## V<sub>3</sub>MoO<sub>6</sub> (R3)
r²SCAN+U results
electron density-of-states effective mass: 3.8 mₑ
conduction band effective density of states N<sub>c</sub> at 300 K: 1.8e+20 cm^-3
energy of the next same-spin conduction band above the lowest conduction band: 0.53 eV
effective mass of a hole (m*<sub>h</sub>): 3.3 mₑ
m*<sub>DOS</sub>,h: 4.4 mₑ
N<sub>v</sub> at 300 K: 2.3e+20 cm^-3

## C<sub>20</sub>H<sub>34</sub>N<sub>6</sub>NiO<sub>4</sub> (P-1)
r²SCAN+rVV10 results
electron density-of-states effective mass: 8.9 mₑ
conduction band effective density of states N<sub>c</sub> at 300 K: 6.6e+20 cm^-3
energy of the next same-spin conduction band above the lowest conduction band: 0.91 eV
energy distance to the bottom of the conduction band of opposite spin: 0.01 eV
m*<sub>DOS</sub>,h: 10 mₑ
N<sub>v</sub> at 300 K: 8.1e+20 cm^-3